| Formula | Symmetry | Case | Functional | Remark | Result |
|---|---|---|---|---|---|
| GaAlO<sub>3</sub> | No. 155 | Mg<sub>Ga</sub> center | DD-RSH-CAM | further charges may be stable | E(+/0) - E<sub>VBM</sub> 1.58 eV; E<sub>CBM</sub> - E(+/0) 6.09 eV; E(0/-) - E<sub>VBM</sub> 1.99 eV; E<sub>CBM</sub> - E(0/-) 5.68 eV |
| Ru3Al2Si3 | P-1 | Al vacancy, site 2i at 0.42 0.67 0.06 | r²SCAN with HSE06 band edges | - | E(0/-) - E<sub>VBM</sub> 0.00 eV; E<sub>CBM</sub> - E(0/-) 0.60 eV; E(-/2-) - E<sub>VBM</sub> 0.01 eV; E<sub>CBM</sub> - E(-/2-) 0.59 eV; E(2-/3-) - E<sub>VBM</sub> 0.02 eV; E<sub>CBM</sub> - E(2-/3-) 0.58 eV |
| Li<sub>2</sub>Pt(IO<sub>3</sub>)<sub>6</sub> | No. 143 | C<sub>O</sub> center, site 3d at 0.53 0.39 0.32, in equilibrium with the phases into which the crystal would decompose | r²SCAN with HSE06 band edges | - | defect formation energy E^f for a mid-gap Fermi level 6.61 eV |
| 27R-silicon carbide | - | Al<sub>C</sub> center, site 3a at 0 0 0.03 | HSE | - | E(3+/+) - E<sub>VBM</sub> 0.85 eV; E<sub>CBM</sub> - E(3+/+) 2.07 eV |
| Sr2Cr3As2O2 | I4/mmm | dilute N solute on O's site | r²SCAN | - | solution energy E<sub>sol</sub> at solute saturation 1.18 eV; solute misfit volume -0.3 Å³ per solute atom; impurity moment μ<sub>imp</sub> 0.3 μB |
| C<sub>14</sub>H<sub>12</sub>FeN<sub>2</sub>O<sub>6</sub> | No. 15 | - | r²SCAN+rVV10 | - | E<sub>exf</sub> 12.1 meV Å⁻²; exfoliation energy E<sub>exf</sub> 11 meV atom⁻¹; monolayer ionization energy 2.89 eV; depth of the monolayer conduction band minimum below the vacuum level 1.77 eV |
| Sc<sub>4</sub>SeS<sub>5</sub> | No. 12 | F<sub>S</sub> center, site 4i at 0.34 0 0.67, in the growth that favours it most | r²SCAN with HSE06 band edges | Its formation energy is below zero at every Fermi level, so either the crystal takes up this defect in bulk, or a competing phase that would limit it isn't listed | defect formation energy E^f for a mid-gap Fermi level -0.84 eV |
| hexagonal antiperovskite Ba<sub>3</sub>SbN | - | (11-20) surface plane, terminated by Ba over BaSbN, from the bulk band edges | HSE | - | ionisation energy 2.17 eV |